When a Ba–W defect pair (BaHf–WHf) in monoclinic HfO₂ [P2₁/c] (charge -2, spin 1, about C1 symmetry, nucleus: W with 7 O at 1.94 to 2.27 Å, part of the defect and with the most spin) is calculated with r²SCAN on HSE06 geometries, the net spin on the atom (in its Voronoi cell) is 1.423 electrons.